Simulation summary

An O atom (neighbours Ga at 1.85 Å (which has 4 O), In at 2.10 Å (6 O), In at 2.18 Å (6 O)) in non-crystalline In–Ga–Zn oxide with [In]:[Ga]:[Zn] = 10:1:1 (melt-quench model no. 2, without defects, 1 eV smearing, energy calibration from the experimental ZnO peak position) was studied in r²SCAN with half a core hole (remark: not checked against measurements; a learned potential made the glass), where its O K-edge XAS peak cross-section (1st of 3 peaks) equals 0.91 Mb, its oxygen K-edge photoabsorption cross section at peak 2 of 3 equals 1.10 Mb and its σ_abs at the 3rd of 3 O K-edge peaks equals 0.72 Mb.
An O atom (neighbours In at 2.08 Å (which has 5 O), Ga at 2.09 Å (5 O), In at 2.12 Å (5 O), Zn at 2.14 Å (5 O)) in non-crystalline In–Ga–Zn oxide with [In]:[Ga]:[Zn] = 5:1:6 (melt-quench model no. 4, without defects, 1 eV smearing, energy calibration from the experimental ZnO peak position) was studied in r²SCAN with a full core hole (remark: not checked against measurements; a learned potential made the glass), where its O K-edge XAS peak cross-section (1st of 4 peaks) equals 1.06 Mb, its oxygen K-edge photoabsorption cross section at peak 2 of 4 equals 0.68 Mb, its σ_abs at the 3rd of 4 O K-edge peaks equals 0.67 Mb and its O K-edge XAS peak cross-section (peak 4 of 4) equals 0.39 Mb.
Within r²SCAN with a full core hole, an O atom (neighbours Zn at 1.84 Å (which has 4 O), Zn at 1.87 Å (4 O), In at 2.11 Å (5 O)) in InGaZnO4 (amorphous, low density, 5.53 g/cm³) (melt-quench model no. 3, without defects, 1 eV smearing, energy calibration from the experimental ZnO peak position) (remark: not checked against measurements; a learned potential made the glass) is found to have an O K-edge XAS peak cross-section (1st of 5 peaks) of 0.82 Mb, an oxygen K-edge photoabsorption cross section at peak 2 of 5 of 0.96 Mb, a σ_abs at the 3rd of 5 O K-edge peaks of 0.64 Mb, an O K-edge XAS peak cross-section (peak 4 of 5) of 0.44 Mb and an O K-edge XAS peak cross-section (peak 5 of 5) of 0.48 Mb.
An O atom (neighbours Ga at 1.89 Å (which has 4 O), Ga at 1.91 Å (4 O), Zn at 2.06 Å (5 O), Zn at 2.11 Å (4 O)) in non-crystalline In–Ga–Zn oxide with [In]:[Ga]:[Zn] = 1:3:6 (melt-quench model no. 1, without defects, 1 eV smearing, energy calibration from the experimental ZnO peak position) was studied in LAK with a full core hole on r²SCAN geometries (remark: not checked against measurements; a learned potential made the glass), where its absorption cross-section at the only O K-edge peak equals 1.51 Mb.
An O atom (neighbours In at 2.08 Å (which has 5 O), In at 2.11 Å (6 O), In at 2.15 Å (5 O)) in non-crystalline In–Ga–Zn oxide with [In]:[Ga]:[Zn] = 4:2:3 (melt-quench model no. 2, without defects, 1 eV smearing, energy calibration from the experimental ZnO peak position) was studied in LAK with a full core hole on r²SCAN geometries (remark: not checked against measurements; a learned potential made the glass), where its O K-edge XAS peak cross-section (1st of 4 peaks) equals 1.09 Mb, its oxygen K-edge photoabsorption cross section at peak 2 of 4 equals 0.60 Mb, its σ_abs at the 3rd of 4 O K-edge peaks equals 0.65 Mb and its O K-edge XAS peak cross-section (peak 4 of 4) equals 0.45 Mb.
Within r²SCAN with half a core hole, an O atom (neighbours In at 2.06 Å (which has 4 O), In at 2.21 Å (4 O), In at 2.24 Å (5 O); 2.84 Å from the defect) at an O vacancy (charge 0; the missing O was bonded to 3 In; nearest metals In at 1.7 Å, In at 2.0 Å, In at 2.6 Å, In at 3.8 Å and In at 3.8 Å) in glassy In2O3 (spectrum broadened by 1 eV, photon energies calibrated using the experimental ZnO peak) (remark: not checked against measurements; a learned potential made the glass; it may ionize in a larger cell) is found to have an O K-edge XAS peak cross-section (1st of 5 peaks) of 0.75 Mb, an oxygen K-edge photoabsorption cross section at peak 2 of 5 of 0.98 Mb, a σ_abs at the 3rd of 5 O K-edge peaks of 0.89 Mb, an O K-edge XAS peak cross-section (peak 4 of 5) of 0.55 Mb and an O K-edge XAS peak cross-section (peak 5 of 5) of 0.41 Mb.
An O atom (neighbours Ga at 1.95 Å (which has 4 O), In at 2.10 Å (6 O), In at 2.12 Å (6 O); 3.27 Å from the defect) at an O vacancy (charge 0; the missing O was bonded to 1 Ga and 2 Zn; nearest metals Ga at 1.6 Å, Zn at 1.7 Å, Zn at 1.7 Å, Zn at 3.0 Å and Zn at 3.2 Å) in non-crystalline In–Ga–Zn oxide with [In]:[Ga]:[Zn] = 5:1:3 (spectrum broadened by 1 eV, photon energies calibrated using the experimental ZnO peak) was studied in LAK with a full core hole on r²SCAN geometries (remark: not checked against measurements; a learned potential made the glass), where its O K-edge XAS peak cross-section (1st of 3 peaks) equals 0.94 Mb, its oxygen K-edge photoabsorption cross section at peak 2 of 3 equals 0.87 Mb and its σ_abs at the 3rd of 3 O K-edge peaks equals 0.47 Mb.
Within r²SCAN with a full core hole, an O atom (neighbours Ga at 1.88 Å (which has 5 O), In at 2.10 Å (5 O), In at 2.18 Å (6 O)) in non-crystalline In–Ga–Zn oxide with [In]:[Ga]:[Zn] = 1:3:2 (melt-quench model no. 3, without defects, 1 eV smearing, energy calibration from the experimental ZnO peak position) (remark: not checked against measurements; a learned potential made the glass) is found to have an O K-edge XAS peak cross-section (1st of 3 peaks) of 0.94 Mb, an oxygen K-edge photoabsorption cross section at peak 2 of 3 of 0.75 Mb and a σ_abs at the 3rd of 3 O K-edge peaks of 0.81 Mb.
An O atom (of a hydroxyl; neighbours In at 2.13 Å (which has 6 O), In at 2.27 Å (6 O), In at 2.30 Å (6 O); H at 1.003 Å; 1.0 Å from the defect) at interstitial H (charge +1; as a hydroxyl; nearest metals In at 2.5 Å, In at 2.7 Å, In at 2.7 Å, In at 2.9 Å and In at 3.0 Å) in a-InGaO (In:Ga = 3:1) (spectrum broadened by 1 eV, photon energies calibrated using the experimental ZnO peak) was studied in r²SCAN with half a core hole (remark: not checked against measurements; a learned potential made the glass; includes a lasting rearrangement of the glass), where its O K-edge XAS peak cross-section (1st of 2 peaks) equals 0.89 Mb and its oxygen K-edge photoabsorption cross section at peak 2 of 2 equals 1.62 Mb.
Within LAK with a full core hole on r²SCAN geometries, an O atom (neighbours Ga at 1.91 Å (which has 4 O), Ga at 1.94 Å (4 O), Zn at 2.16 Å (4 O), In at 2.31 Å (5 O)) in non-crystalline In–Ga–Zn oxide with [In]:[Ga]:[Zn] = 2:1:1 (melt-quench model no. 1, without defects, 1 eV smearing, energy calibration from the experimental ZnO peak position) (remark: not checked against measurements; a learned potential made the glass) is found to have an O K-edge XAS peak cross-section (1st of 3 peaks) of 0.99 Mb, an oxygen K-edge photoabsorption cross section at peak 2 of 3 of 0.85 Mb and a σ_abs at the 3rd of 3 O K-edge peaks of 0.90 Mb.
Within LAK with a full core hole on r²SCAN geometries, an O atom (neighbours Zn at 1.96 Å (which has 5 O), In at 2.05 Å (5 O), In at 2.07 Å (5 O)) in amorphous In-Ga-Zn oxide (In:Ga:Zn = 3:1:2) (defect-free, quenched sample 4, 1 eV broadening, energy scale calibrated to ZnO's measured peak) (remark: not checked against measurements; a learned potential made the glass) is found to have an O K-edge XAS peak cross-section (1st of 4 peaks) of 0.62 Mb, an oxygen K-edge photoabsorption cross section at peak 2 of 4 of 0.83 Mb, a σ_abs at the 3rd of 4 O K-edge peaks of 0.62 Mb and an O K-edge XAS peak cross-section (peak 4 of 4) of 0.43 Mb.
Within LAK with a full core hole on r²SCAN geometries, an O atom (of a hydroxyl; neighbours Zn at 1.96 Å (which has 5 O), Zn at 2.05 Å (4 O), In at 2.25 Å (5 O); H at 0.976 Å; 0.98 Å from the defect) at interstitial H (charge +1; as a hydroxyl; nearest metals Zn at 2.3 Å, Zn at 2.5 Å, In at 2.7 Å, Zn at 2.7 Å and In at 2.9 Å) in amorphous In-Zn oxide (In:Zn = 1:1) (1 eV broadening, energy scale calibrated to ZnO's measured peak) (remark: not checked against measurements; a learned potential made the glass; includes a lasting rearrangement of the glass) is found to have an O K-edge XAS peak cross-section (1st of 2 peaks) of 1.36 Mb and an oxygen K-edge photoabsorption cross section at peak 2 of 2 of 0.45 Mb.